a-InGaO (In:Ga = 3:1), Ga atom (neighbours O at 1.82, 1.82, 1.86 and 1.90 Å; nearest metal Ga at 3.17 Å), melt-quench model no. 7, without defects
functional: HSE06 ΔSCF on r²SCAN geometries
remark: not checked against measurements; a learned potential made the glass
EB(Ga 2p) − ⟨EB(Ga 2p, defect-free film)⟩: -0.38 eV

a-GaZnO (Ga:Zn = 1:2), Ga atom (neighbours O at 1.84, 1.86 and 1.89 Å; H at 1.56 Å; nearest metal Zn at 2.77 Å; 1.56 Å from the defect) at an O vacancy with one H 3.8 Å away (charge -1; as H on metal; the missing O was bonded to 2 Ga and 1 Zn; the metals nearest to the vacant site are Zn at 1.7 Å, Ga at 1.8 Å, Zn at 2.1 Å, Zn at 2.4 Å and Zn at 2.8 Å)
functional: LAK ΔSCF on r²SCAN geometries
remark: not checked against measurements; a learned potential made the glass; metals trap two of the electrons, and in HSE06 such forms are almost never as stable as charge +1; without the cell's charged background, about 0.2 eV higher per unit of positive charge
EB(Ga 2p) − ⟨EB(Ga 2p, defect-free film)⟩: -0.39 eV

fully strained Al0.25Ga0.75N epilayer on GaN(0001), Ga atom (bonded to 4 N at 1.91 to 1.95 Å; 3.8 Å from the defect's centre; 1.0 Å into the GaN from the interface at the Ga face (0001) of GaN) at interstitial H (charge -1; 2.3 Å into the Al0.25Ga0.75N from the interface at the Ga face (0001) of GaN) in a stack
functional: r²SCAN ΔSCF on HSE06 geometries
remark: atoms' shifts narrowly missed their lab check; one small model of the interface; the alloy is an ordered stand-in
Ga 2p binding energy minus its average over interior sites of the GaN without the defect: -0.40 eV

a-GaZnO (Ga:Zn = 1:1), Ga atom (with a share of the trapped electrons; neighbours O at 1.85, 1.99 and 2.05 Å; nearest metal Zn at 2.36 Å; 2.46 Å from the defect) at interstitial H (charge -1; as a hydroxyl; nearest metals Ga at 2.5 Å, Ga at 2.6 Å, Zn at 2.6 Å, Zn at 2.9 Å and Zn at 3.4 Å)
functional: HSE06 ΔSCF on r²SCAN geometries
remark: not checked against measurements; a learned potential made the glass; metals trap two of the electrons; includes a lasting rearrangement of the glass; without the cell's charged background, about 0.2 eV higher per unit of positive charge
EB(Ga 2p) − ⟨EB(Ga 2p, defect-free film)⟩: -0.80 eV